Simulation summary

an Au3SnSb2(100) slab (I4/mmm) (8.0 Å slab) was studied in HISS (remark: doubtful: it includes the strain energy of another functional's geometry), where its surface energy γ equals 0.64 J/m2.
Within r2SCAN+SOC, a NbIr(100) slab (Pmma) (6.8 Å slab) (remark: doubtful: it includes the strain energy of another functional's geometry) is found to have a surface energy γ of 2.49 J/m2.
Within PBEsol, a MgAuP(11-20) slab (P3m1) (8.2 Å slab) is found to have a surface energy γ of 0.67 J/m2.
Within HSE06, an IrPtGe2(001) slab (P21/m) (18.6 Å slab) (remark: doubtful: it includes the strain energy of another functional's geometry) is found to have a surface energy γ of 1.71 J/m2.
Within LDA+U, the (110) surface of Co2P2O7 (C2/m) (5.0 Å film) (remark: doubtful: it includes the strain energy of another functional's geometry) is found to have a surface energy γ of 1.01 J/m2.
Within r2SCAN, the (100) surface of CaMgBi (I4/mmm) (9.0 Å film) is found to have a surface energy γ of 0.76 J/m2.
Within HSE06, the (110) surface of MgZrNi2 (Fm-3m) (4.4 Å film) (remark: doubtful: it includes the strain energy of another functional's geometry) is found to have a surface energy γ of 1.46 J/m2.
a BaAuGa2(001) slab (Cmcm) (14.4 Å slab) was studied in r2SCAN+SOC (remark: doubtful: it includes the strain energy of another functional's geometry), where its surface energy γ equals 0.73 J/m2.